First-principles data

compound, theory, electron-phonon resistivity at 300 K [μΩ·cm]
rhombohedral Ni₃Se₂, DFT (r2SCAN), 17